Simulation summary

CH3C(CH)OH* + O* → CH3C(C)OH* + OH* step on the (0001) surface of Ru
functional: r²SCAN+rVV10//rev-vdW-DF2
remark: the same calculation in rev-vdW-DF2 missed its lab check
activation barrier from the separately adsorbed reactants: 1.49 eV

reaction Mo(acac)* + O* → Mo* + CH3C(O)2CHC(CH3)O* on Mo(110), acac: acetylacetonate
functional: RPBE//rev-vdW-DF2
remark: only an estimate, as no saddle converged
activation barrier from the separately adsorbed reactants: 1.46 eV